crystal & symmetry & method & volumetric mass density [g/cm^3] & energy relative to competing phases [meV atom⁻¹] & cohesive energy per atom [eV/atom] \\
\hline
Pb₆ZrO₈ & I4/mmm, no. 139 & r2SCAN meta-GGA & 8.47 & 66 & 4.70 \\